Calculated properties

Crystal	Symmetry	Case	Method	Remark	Result
Zn4S3Te	I-42m	-	vdW-DF3-opt1	-	directional harmonic mean hole mass ⟨1/mh*⟩⁻¹ 0.297 mₑ
Rh1 Sn1 V1	F-43m	constrained to the TaRhSn lattice	hybrid DFT (HSE06)	-	calculated lowest direct band-gap energy E_dir 1.564 eV
Al2 N5 Sc2 Y1	R3m	-	SevenNet-0+D3(BJ) (machine-learned potential)	-	formation enthalpy -1.64 eV per atom
eta-AuSn4	Ccce	-	mBEEF	-	D(E) averaged from about 0.4 eV below to about 0.4 eV above EF 0.413 states/eV per atom
LaScPt2Ge2	P-3m1	-	DFT (PBEsol)	without LO-TO splitting	maximum zone-center phonon frequency (no LO-TO splitting) 239 1/cm
Sc3In2GaN6	P-3m1	-	DFT (PBEsol)	doubtful	directional harmonic mean hole mass ⟨1/mh*⟩⁻¹ 0.618 mₑ
Al1 Li1 Te2	P-3m1	-	PET-OMAD-S (machine-learned potential)	-	arithmetic mean of the Voigt and Reuss shear moduli 19.08 GPa; E_Hill 50.02 GPa; elastic stiffness coefficient c11 81.28 GPa; elastic stiffness coefficient c12 36.34 GPa; elastic stiffness coefficient c13 19.06 GPa; elastic stiffness coefficient c33 86.10 GPa
Hg7 Se4 Te3	R3m	-	DFT (PBEsol)	-	average volume per atom 24.6 Å^3/atom
Al1 Co1 Ir1 Ti1	F-43m	-	hybrid DFT (HSE06)	-	calculated bandgap energy 0.00 eV
Mg3NCl2I	Pm	-	r²SCAN+rVV10	-	formation enthalpy -1.48 eV per atom
Mo1 Ta1 W1 Zr1	Pm	-	TM	-	D(E) averaged from about 0.2 eV below to about 0.2 eV above EF 1.020 states/eV per atom; Fermi velocity averaged over the Fermi surface 4.212 10⁵ m/s
Sc2CH2	P-3m1	-	HSE06+D3(BJ)	without LO-TO splitting	maximum zone-center phonon frequency (no LO-TO splitting) 1247 1/cm
Ir1 K1 S2	R3m	+1.5% strain applied along the [0001] axis	MS0	-	calculated lowest direct band-gap energy E_dir 1.683 eV
KZnSb	P4/nmm	-	DFT (PBEsol)	-	elastic stiffness coefficient c44 10.48 GPa; Voigt-Reuss-Hill Poisson ratio ν_VRH 0.276; longitudinal sound velocity vl (polycrystalline) 3.137 km s⁻¹; transverse wave speed cT in a polycrystalline solid 1.745 km s⁻¹; θD from elastic constants 190.3 K
ordered YTaGe0.5Si0.5	P4mm	-	DFT (LDA)	-	D(E) averaged from about 0.2 eV below to about 0.2 eV above EF 0.994 states/eV per atom
In2NSb	R3m	-	DFT (LDA)	doubtful: it includes the strain energy of another functional's geometry	formation enthalpy 0.06 eV per atom